compound & symmetry & functional & enthalpy of formation [eV per atom] \\
\hline
LiTl2CuTe2 (lithium thallium copper telluride) & Ibam & r2SCAN+rVV10 & -0.44 \\
Hf-Zr-Pd compound HfZrPd3 & C2/m & r2SCAN meta-GGA & -0.68 \\
Co-Ga-Sn compound Co4Ga3Sn & R-3m & r2SCAN meta-GGA & -0.05 \\
Tl3Bi3ZrSe8 (thallium bismuth zirconium selenide) & R-3m & r2SCAN+rVV10 & -0.70 \\
RbAuTe4 (rubidium gold telluride) & C2/c & r2SCAN+rVV10 & -0.36 \\
Au3VTe4 (gold vanadium telluride) & P-43m & r2SCAN+rVV10 & -0.14 \\
CsRbMoS4 (cesium rubidium molybdenum sulfide) & P21/m & r2SCAN+rVV10 & -1.16 \\
Ti5Pt2C3 & R-3m & r2SCAN meta-GGA & -0.94 \\
Ba2SmCu3O7 & Pmmm & r2SCAN meta-GGA & -2.04 \\
MgMoNi14 & P4/mmm & r2SCAN meta-GGA & -0.01 \\
LiNpSn2Cl8 (lithium neptunium tin chloride) & P-1 & r2SCAN+U & -1.66 \\
La3RhPdPtSn3 & P-6 & r2SCAN meta-GGA & -1.06 \\
C12H12N10NiO4S2 & P-1 & r2SCAN+rVV10 & -0.22 \\
ZnCr3(SO4)6 & R3 & r2SCAN+U & -1.70 \\
C13H11NS2 & P-1 & r2SCAN+rVV10 & 0.10 \\
LiNdTi2O6 & Pmc21 & r2SCAN meta-GGA & -3.33 \\
Ru-Zn compound RuZn6 & Fm-3m & r2SCAN meta-GGA & -0.16 \\
Pd-Cu-Au-In compound PdCu2Au3In3 & P-62m & r2SCAN meta-GGA & -0.16 \\
Cu2ZrTeSe2 & C2/m & r2SCAN meta-GGA & -0.79 \\
Y-Cu compound Y5Cu2 & C2/c & r2SCAN meta-GGA & -0.12 \\
BaCaZn2 & P4/mmm & r2SCAN meta-GGA & -0.18 \\
Mg-V-Ga compound MgV2Ga4 & I4/mmm & r2SCAN meta-GGA & -0.28 \\
La-Ag-Zn compound LaAg2Zn5 & Immm & r2SCAN meta-GGA & -0.18 \\
Sr-Ir-In compound SrIr2In2 & I4/mmm & r2SCAN meta-GGA & -0.43 \\